Computed values

compound & symmetry & theory & total magnetic moment per atom [Bohr magnetons per atom] \\
\hline
YFe$_{2}$CAs & No. 63 & DFT (r2SCAN) & 0.00 \\